Crystal; Symmetry; Case; Method; Remark; Result
Al8As3Sb5; Pm; neutral Al vacancy (site 4 of 6), 64-atom cell; SCAN; doubtful: the moment doesn't fit the electron count, so bands are partly filled on this k-mesh; "net spin magnetisation per cell 0.690 μB; largest local spin magnetic moment μ_spin 0.116 μB"
Zr7C2N5; C2/m, no. 12; neutral V_Zr center (site 3 of 4), 42-site supercell, all Δμ = 0 relative to the elemental phases; GGA-PBEsol; -; E_f 6.33 eV
CdPb4S5; I4, no. 79; Ga_Cd center, 1/4 substitution; r²SCAN; -; "lattice parameter a 9.241 Å; lattice parameter c 5.982 Å; ΔV_atom/V_atom -0.275 %"
Hg2Zn3S5; Imm2; -; Stillinger-Weber (force field); without LO-TO splitting; ω_max(Γ) 456 cm^-1
tetragonal dimagnesium cobalt pentahydride; -; neutral Mg_Co center, 32-site supercell, all Δμ = 0 relative to the elemental phases; revTPSS; doubtful: it includes the strain energy of another functional's geometry; E_f 3.05 eV
PtTe5; Cmmm, no. 65; -; PET-MAD-S 1.6 (machine-learned potential); without LO-TO splitting; ω_max(Γ) 168 cm^-1
CoBaKH6; F-43m, no. 216; -; r²SCAN; -; "calculated widest DOS gap near the Fermi level EF 2.331 eV; calculated gap between the highest occupied and lowest unoccupied levels 2.331 eV"
In3MgZn2Nb6; I4mm, no. 107; -; r²SCAN; -; enthalpy of formation -0.05 eV per atom